Computed values

| formula | space group | case | theory | remark | ionization energy [eV] |
|---|---|---|---|---|---|
| Cd1 O3 Zn2 (100) | I-4m2, No. 119 | 9.9 Å film | vdW-DF3-opt1 | - | 5.8 |
| Ni1 O3 Si1 (001) | C2/c, No. 15 | 7.3 Å film | optB88-vdW | doubtful: the cells may differ in a second way, such as a distortion that only some of them made, so their differences needn't come from the stated change | 6.1 |
| Ag2 Cu1 P1 S4 (100) | I-4, No. 82 | 11.1 Å film | HSE06 | - | 6.5 |
| B1 Cs1 H4 (001) | F-43m, No. 216 | 10.8 Å film | r2SCAN | - | 6.7 |
| SrLaCuSe3 | P21/m | (010) surface, 8.2 Å film | PBEsol | - | 4.6 |
| Br4 I2 Rb2 Te1 (101) | I4/m, No. 87 | 6.4 Å film | HSE06 | - | 6.6 |
| Al2 Ga3 P4 Sb1 (11-20) | R3m, No. 160 | 7.9 Å film | SCAN+rVV10 | - | 5.3 |
| RbHgBr3 | C2/m | (001) surface, 10.2 Å film | LDA | - | 6.5 |
| Cl1 F2 Na1 (10-10) | R-3m, No. 166 | 7.5 Å film | HSE06 | - | 7.8 |
| Ba1 O2 Zn1 (100) | Pna2_1, No. 33 | 12.6 Å film | HSE06 | - | 3.7 |
| As1 Cu1 Te3 (100) | Cmc2_1, No. 36 | 8.5 Å film | HISS | - | 5.2 |
| 16H polytype of CdI2 | P6_3mc, No. 186 | sheet, 1 layer | rev-vdW-DF2 | - | 6.5 |
| Cd3 Se1 Te4 Zn2 (100) | I-4m2, No. 119 | 6.6 Å film | LDA | - | 5.4 |
| As2 Se3 | P-3m1, No. 164 | sheet, 1 layer | PBEsol+D3(BJ) | - | 5.1 |
| zircon-type ScVO4 (110) | I4_1/amd, No. 141 | 7.2 Å film | HSE06 | - | 8.7 |
| In4 S2 Se3 Te1 | Pm, No. 6 | sheet, 1 layer | r2SCAN+D4 | doubtful | 6.1 |
| Li2 O3 Ta1 (010) | C2/m, No. 12 | 8.8 Å film | PBEsol | - | 3.9 |
| As1 B3 P2 (11-20) | P3m1, No. 156 | 9.8 Å film | WC | - | 5.2 |
| Ag1 La1 Se3 Sr1 (100) | P2_1/m, No. 11 | 15.3 Å film | HISS+SOC | - | 5.9 |
| Ba3 Bi4 Sc2 (010) | C2/m, No. 12 | 9.9 Å film | r2SCAN | - | 3.6 |
| ordered Ga0.5Al0.5P (001) | P2_1/m, No. 11 | 12.9 Å film | r2SCAN | - | 5.2 |
| ordered Cd0.8Hg0.2Se (100) | I-4m2, No. 119 | 8.6 Å film | PBEsol | - | 5.6 |
| Cu2 S3 Si1 (110) | Cmc2_1, No. 36 | 10.9 Å film | r2SCAN | - | 5.5 |
| Tl5Br4I | C2/m | (100) surface, 20.3 Å film | AM05 | - | 5.2 |